First-principles data

According to B3LYP-D4/C-PCM with no outer waters, [WO$_{2}$(C$_{2}$H$_{4}$O$_{2}$)$_{2}$(OH)$_{2}$] (solvent: water) (distorted octahedral, singlet, ligand bound by 2 carboxyl O, protonated at carboxyl O ×2; ligand, in any protonation state: acetate) has a highest harmonic frequency of 3768 1/cm.